Calculations on Sb_{Sn} in MoSn3S8 in #166 (site fraction 1/6) with PBE yield a substitution energy of 0.18 eV.